Calculated properties

- ZrSc4N5 [No. 71], He interstitial (He_{i}): r²SCAN He–host binding energy for a single guest atom -3.44 eV, relaxation volume Ω_rel of an interstitial helium atom 5.1 Å^3, net spin moment change of the simulation cell after inserting one helium atom 0.00 Bohr magnetons
- cubic nickel diphosphide, He interstitial (He_{i}): r²SCAN He–host binding energy for a single guest atom -3.25 eV, relaxation volume Ω_rel of an interstitial helium atom 6.8 Å^3, net spin moment change of the simulation cell after inserting one helium atom 0.00 Bohr magnetons
- Ir2RbSb2 [No. 139], He interstitial (He_{i}): r2SCAN+rVV10 He–host binding energy for a single guest atom -0.66 eV, relaxation volume Ω_rel of an interstitial helium atom 8.9 Å^3, net spin moment change of the simulation cell after inserting one helium atom 0.00 Bohr magnetons
- Hf6ScN8 [No. 225], He interstitial (He_{i}): r²SCAN He–host binding energy for a single guest atom -0.79 eV, relaxation volume Ω_rel of an interstitial helium atom 1.5 Å^3, net spin moment change of the simulation cell after inserting one helium atom 0.00 Bohr magnetons
- Ta11V4 [P42/mnm], interstitial He: r²SCAN He–host binding energy for a single guest atom -3.29 eV, relaxation volume Ω_rel of an interstitial helium atom 5.4 Å^3, net spin moment change of the simulation cell after inserting one helium atom 0.00 Bohr magnetons
- MoW [No. 227], He interstitial (He_{i}): r²SCAN He–host binding energy for a single guest atom -5.76 eV, relaxation volume Ω_rel of an interstitial helium atom 6.3 Å^3, net spin moment change of the simulation cell after inserting one helium atom 0.00 Bohr magnetons
- Hg2SnSiP4 [I-4], interstitial He: r²SCAN He–host binding energy for a single guest atom -0.82 eV, relaxation volume Ω_rel of an interstitial helium atom 4.8 Å^3, net spin moment change of the simulation cell after inserting one helium atom 0.00 Bohr magnetons
- α-niobium dioxide [No. 88], He interstitial (He_{i}): r²SCAN He–host binding energy for a single guest atom -1.52 eV, relaxation volume Ω_rel of an interstitial helium atom 1.4 Å^3, net spin moment change of the simulation cell after inserting one helium atom 0.00 Bohr magnetons
- NbAsTe [No. 71], He interstitial (He_{i}): r²SCAN He–host binding energy for a single guest atom -1.44 eV, relaxation volume Ω_rel of an interstitial helium atom 10.3 Å^3, net spin moment change of the simulation cell after inserting one helium atom 0.00 Bohr magnetons
- Ni9YSi3 [No. 12], He interstitial (He_{i}): r²SCAN He–host binding energy for a single guest atom -3.15 eV, relaxation volume Ω_rel of an interstitial helium atom 8.2 Å^3, net spin moment change of the simulation cell after inserting one helium atom 0.00 Bohr magnetons
- Ti3Se [No. 63], He interstitial (He_{i}): r²SCAN He–host binding energy for a single guest atom -2.96 eV, relaxation volume Ω_rel of an interstitial helium atom 6.4 Å^3, net spin moment change of the simulation cell after inserting one helium atom 0.00 Bohr magnetons
- VMgSi2O6 [No. 15], He interstitial (He_{i}): BEEF-vdW (remark: in a cell of 20 atoms) He–host binding energy for a single guest atom -0.90 eV, relaxation volume Ω_rel of an interstitial helium atom 5.4 Å^3
- Ru7B3 [P63mc], interstitial He: r²SCAN He–host binding energy for a single guest atom -4.32 eV, relaxation volume Ω_rel of an interstitial helium atom 8.5 Å^3, net spin moment change of the simulation cell after inserting one helium atom 0.00 Bohr magnetons
- zirconia [No. 29], He interstitial (He_{i}): r²SCAN He–host binding energy for a single guest atom -1.64 eV, relaxation volume Ω_rel of an interstitial helium atom 4.1 Å^3, net spin moment change of the simulation cell after inserting one helium atom 0.00 Bohr magnetons
- Zr5HfC4 [No. 12], He interstitial (He_{i}): r²SCAN He–host binding energy for a single guest atom -2.08 eV, relaxation volume Ω_rel of an interstitial helium atom 4.9 Å^3, net spin moment change of the simulation cell after inserting one helium atom 0.00 Bohr magnetons
- IrNbGe [No. 62], He interstitial (He_{i}): r²SCAN (remark: in a cell of 24 atoms) He–host binding energy for a single guest atom -3.82 eV, relaxation volume Ω_rel of an interstitial helium atom 7.0 Å^3
- V2MnSrNa2O8 [No. 14], He interstitial (He_{i}): r2SCAN+U He–host binding energy for a single guest atom -0.64 eV, relaxation volume Ω_rel of an interstitial helium atom 4.9 Å^3, net spin moment change of the simulation cell after inserting one helium atom 0.00 Bohr magnetons
- Sn2Ni9Nb [No. 123], He interstitial (He_{i}): r²SCAN He–host binding energy for a single guest atom -4.16 eV, relaxation volume Ω_rel of an interstitial helium atom 10.3 Å^3, net spin moment change of the simulation cell after inserting one helium atom 0.00 Bohr magnetons
- Ca4Ni3(CN)2C [C2/m], interstitial He: r²SCAN He–host binding energy for a single guest atom -1.16 eV, relaxation volume Ω_rel of an interstitial helium atom 3.2 Å^3, net spin moment change of the simulation cell after inserting one helium atom 0.00 Bohr magnetons
- Ti8GeSi7 [No. 2], He interstitial (He_{i}): r²SCAN He–host binding energy for a single guest atom -3.78 eV, relaxation volume Ω_rel of an interstitial helium atom 7.3 Å^3, net spin moment change of the simulation cell after inserting one helium atom 0.00 Bohr magnetons
- InZr3N [No. 63], He interstitial (He_{i}): r²SCAN (remark: in a cell of 20 atoms) He–host binding energy for a single guest atom -2.47 eV, relaxation volume Ω_rel of an interstitial helium atom 5.6 Å^3
- Ga2Zr5C3 [No. 166], He interstitial (He_{i}): r²SCAN He–host binding energy for a single guest atom -1.28 eV, relaxation volume Ω_rel of an interstitial helium atom 4.1 Å^3, net spin moment change of the simulation cell after inserting one helium atom 0.00 Bohr magnetons
- RhNiAs [No. 62], He interstitial (He_{i}): r²SCAN He–host binding energy for a single guest atom -3.88 eV, relaxation volume Ω_rel of an interstitial helium atom 10.4 Å^3, net spin moment change of the simulation cell after inserting one helium atom 0.00 Bohr magnetons
- Ba2Zn2P3 [C2/m], interstitial He: r2SCAN+rVV10 He–host binding energy for a single guest atom -0.52 eV, relaxation volume Ω_rel of an interstitial helium atom 4.0 Å^3, net spin moment change of the simulation cell after inserting one helium atom 0.00 Bohr magnetons